First-principles data

crystal & system & theory & remark & result \\
\hline
silicon & substitutional selenium dopant complexed with a chlorine interstitial (Se_Si–Clᵢ), charge 0, Cs symmetry, local vibrational mode: the only one, mainly a stretch of Si-Cl & r²SCAN & a nearby empty level may soften the modes too much & ν_harm 559 cm-1; harmonic mode frequency ω (64-site supercell, Brillouin zone sampled at one point) 557 cm-1; harmonic wavenumber with ³⁷Cl in place of ³⁵Cl at the defect's Cl 553 cm-1; harmonic vibrational frequency with silicon-30 substituted for silicon-28 at a site 2.05 Å from the defect's chlorine atom 551 cm-1 \\
bare Mo(110) & band of the antisymmetric deformation of CH3 bonded to three Mo (mixed with the umbrella of CH3 bonded to three Mo; the lower in wavenumber of 2 such; one mode per cell) at the reacting site after the step Pt(MeCp)Me3 → Pt(MeCp)Me2* + Me*, 1.1 nm² cell & rev-vdW-DF2 & such values missed their lab check in r2SCAN+rVV10; other bonds also changed, which the equation doesn't show; the product may have lower forms & ν̃_harm 1190 cm-1 \\
a-Al₂O₃ (7.2 OH/nm²) & band of the bend of OH bonded to three Al (the lower in wavenumber of 2 such; one mode per cell) at the reacting site before the step O-H* + HfCl4 → O-HfCl3* + HCl, cell area 1.1 nm² & rev-vdW-DF2 & such values missed their lab check in r2SCAN+rVV10; one small patch, and a learned potential made the glass; other bonds also changed, which the equation doesn't show & ν̃_harm 1119 cm-1 \\
amorphous InGaZnO4 with 6.9 OH per nm² & band of the antisymmetric deformation of CH3 bonded to Al (4 modes per cell) at the reacting site before the step O-H* + O-AlMe2* → (O)2AlMe* + CH4 (earlier: AlMe3 monomer binds at O-H and loses Me as CH4), 1.2 nm² cell & r2SCAN+rVV10 & such values missed their lab check in r2SCAN+rVV10; one small patch, and a learned potential made the glass; noisy force constants & intensity-weighted average harmonic wavenumber 1453 cm-1; vibrational wavenumber in the harmonic approximation with hydrogen exchanged for deuterium 1050 cm-1 \\
α-cristobalite SiO₂(101) slab bearing 4.9 single silanols (≡Si-OH) per square nanometer of surface & band of the bend of OH bonded to Hf (2 modes per cell) at the reacting site before the step Hf-O-H* + Hf(NMe2)4 → Hf-O-Hf(NMe2)3* + HNMe2 (earlier: HfCl4 binds at O-H and loses Cl as HCl, then H2O replaces the grafted group's Cl with OH, releasing HCl (three times)), cell area 1.6 nm² & rev-vdW-DF2 & such values missed their lab check in r2SCAN+rVV10; less sure, as it couples to atoms that were held & intensity-weighted average harmonic wavenumber 636 cm-1 \\
β-Si₃N₄(0001) with 6.0 NH₂/nm² and 6.0 NH/nm² & band of the Mo-N stretch of N bonded to C and Mo (mixed with the C-N stretch of N bonded to C and Mo; bend of NH bonded to Mo and Si; one mode per cell) at the reacting site after the step N-H* + Mo(NtBu)2(NMe2)2 → N-Mo(NtBu)2(NMe2)* + HNMe2, cell area 1.5 nm² & rev-vdW-DF2 & such values missed their lab check in r2SCAN+rVV10; the product may have lower forms & ν̃_harm 1077 cm-1 \\
hydroxylated monoclinic HfO2(-111), with 2.3 terminal OH and 2.3 bridging OH per nm² & band of the symmetric C-H stretch of CH3 bonded to C (one mode per cell) at the reacting site after the step O-H* + AlEt3 → O-AlEt2* + C2H6, 1.3 nm² cell & rev-vdW-DF2 & such values missed their lab check in r2SCAN+rVV10; the product may have lower forms & ν̃_harm 2898 cm-1 \\
aluminum arsenide & silicon-on-aluminum substitution complexed with a silicon-on-aluminum substitution (Si_Al–Si_Al), charge 0, Cs symmetry, local vibrational mode: the 2nd highest of 6 found about its light atoms, in a phonon gap & RPBE at r2SCAN's lattice & its lab check passed, but had no case like this; the defect has a further local mode, which wasn't calculated & harmonic mode frequency ω (64-site supercell, Brillouin zone sampled at one point) 320 cm-1 \\